bare (101) surface of anatase TiO2, F atom (bonded to C, and to Ti of the surface) of intact adsorbed CHF3, adsorption density 0.86 nm⁻² by PBEsol ΔSCF on r²SCAN+rVV10 geometries (remark: not checked against measurements) → chemical shift ΔE_b of the fluorine 1s binding energy relative to fluorine bonded to carbon in CHF3 vapour -1.28 eV
OH-terminated MgO(111) with a bridging OH density of 13.1 nm⁻², F atom (in CF; bonded to C) of reacted CF2 (split into CHFO (with OH from the slab, with no bond to the surface) and F (on Mg)), adsorption density 1.09 nm⁻² by PBEsol ΔSCF on r²SCAN+rVV10 geometries (remark: not checked against measurements; other products may be lower; less sure, as electrons probably drifted into a level that the hole pulls down) → chemical shift ΔE_b of the fluorine 1s binding energy relative to fluorine bonded to carbon in CF2 vapour -4.51 eV
amine-functionalized monoclinic HfO2(001) bearing 3.8 bridging NH2 and 3.8 bridging OH groups per square nanometer, F atom (bonded to Mo, and to Hf of the surface; one of 2 alike) of intact adsorbed MoF6, adsorption density 0.95 nm⁻² by HSE06 ΔSCF on r²SCAN+rVV10 geometries (remark: not checked against measurements; the surface is metastable, as it has a lower form; at best metastable, as a reacted form is lower) → chemical shift ΔE_b of the fluorine 1s binding energy relative to fluorine bonded to molybdenum in MoF6 vapour -3.90 eV
OH/H-terminated Ge(100)-(2×1) (one of each per dimer, all OH on the same side of the dimer row), F atom (bonded to Ge of the surface) of reacted XeF2 (split into Xe (with no bond to the surface) and 2 × F (on Ge)), adsorption density 0.78 nm⁻² by PBEsol ΔSCF on r²SCAN+rVV10 geometries (remark: not checked against measurements; other products may be lower) → chemical shift ΔE_b of the fluorine 1s binding energy relative to fluorine bonded to xenon in XeF2 vapour -2.21 eV
partially F-terminated AlN(0001) (three F to every four top Al atoms), F atom (bonded to Al of the surface) of reacted CF2 (split into C (on Al and N) and 2 × F (on Al)), adsorption density 1.00 nm⁻² by PBEsol ΔSCF on r²SCAN+rVV10 geometries (remark: not checked against measurements; the slab has an unscreened polarization field; other products may be lower) → chemical shift ΔE_b of the fluorine 1s binding energy relative to fluorine bonded to carbon in CF2 vapour -4.92 eV
clean GaN(10-10) surface, F atom (bonded to C; F-C 1.36 Å; one of 2 alike) of intact adsorbed hexafluorobutadiene, adsorption density 1.01 nm⁻² by PBEsol ΔSCF on r²SCAN+rVV10 geometries (remark: not checked against measurements) → F 1s binding energy shift with respect to the F–C (1.35 Å) F of the free C4F6 molecule -2.92 eV
amorphous SiO2 surface with Si-CH3 species at an areal density of 4.1 nm⁻², F atom (in C4F5; bonded to C; F-C 1.30 Å) of reacted hexafluorobutadiene (split into C5H3F5 (with CH3 from the slab, with no bond to the surface) and F (on Si)), adsorption density 0.69 nm⁻² by r²SCAN ΔSCF on r²SCAN+rVV10 geometries (remark: not checked against measurements; one small patch, and a learned potential made the glass; other products may be lower) → F 1s binding energy shift with respect to the F–C (1.35 Å) F of the free C4F6 molecule -0.11 eV, initial-state part of the F 1s shift (relative to F bonded to C in gaseous C4F6, F-C 1.35 Å) 0.78 eV, final-state (screening) part of the F 1s shift (relative to F bonded to C in gaseous C4F6, F-C 1.35 Å) -0.89 eV
hydroxylated wurtzite ZnO(0001) (5.6 bridging OH/nm²), F atom (bonded to Zn of the surface; accepting 2 H bonds from O) of reacted NF3 (split into NO (with O from the slab, on O) and 3 × F (on Zn)), adsorption density 0.92 nm⁻² by PBEsol ΔSCF on r²SCAN+rVV10 geometries (remark: not checked against measurements; the slab has an unscreened polarization field; other products may be lower) → chemical shift ΔE_b of the fluorine 1s binding energy relative to fluorine bonded to nitrogen in NF3 vapour -7.07 eV
bare monoclinic-phase ZrO2 (-111) substrate, F atom (bonded to Si, and to Zr of the surface; F-Si 1.80 Å, F-surface Zr 2.22 Å) of intact adsorbed SiF4, adsorption density 0.75 nm⁻² by HSE06 ΔSCF on r²SCAN+rVV10 geometries (remark: not checked against measurements; at best metastable, as a reacted form is lower) → chemical shift ΔE_b of the fluorine 1s binding energy relative to fluorine bonded to silicon in SiF4 vapour -4.04 eV
bare (010)-oriented β-Ga2O3 surface, F atom (bonded to C; F-C 1.33 Å; one of 3 alike) of intact adsorbed hexafluoroacetylacetone (enol), adsorption density 0.73 nm⁻² by HSE06 ΔSCF on r²SCAN+rVV10 geometries (remark: not checked against measurements; the surface is metastable, as it has a lower form; at best metastable, as a reacted form is lower; a bond of the surface opens) → core-level F 1s binding-energy shift (relative to F bonded to C in gaseous Hhfac, F-C 1.35 Å) -0.67 eV
Si0.5Ge0.5(100)(2×1) surface with one chlorine atom bonded to each end of every dimer, F atom (bonded to Si of the surface; one of 3 alike) of reacted ClF3 (split into Cl (on Si) and 3 × F (on Si)), adsorption density 0.82 nm⁻² by PBEsol ΔSCF on r²SCAN+rVV10 geometries (remark: not checked against measurements; one random arrangement of the alloy; other products may be lower) → F 1s core-level shift vs. the mean of the 3 F atoms bonded to Cl in gas-phase ClF3 -1.43 eV
Ru(0001), with a quarter layer of O in hcp hollows (2×2), F atom (in F5W; bonded to W, and to Ru of the surface; one of 2 alike) of the adsorbed product of the step WF6 → WF5* + F*, coverage 0.99 per nm² by r²SCAN ΔSCF on r²SCAN+rVV10 geometries (remark: not checked against measurements; the product may have lower forms) → F 1s binding energy shift relative to F bonded to W in gas-phase WF6 (work function of the adsorbate-free surface added) -3.50 eV, F 1s BE shift, initial-state part (adsorbate-free surface WF added, reference: F bonded to W in gas-phase WF6) -0.88 eV, F 1s BE shift due to final-state effects, referenced to F bound to W in WF6 vapor (WF of the adsorbate-free surface added to the BE) -2.62 eV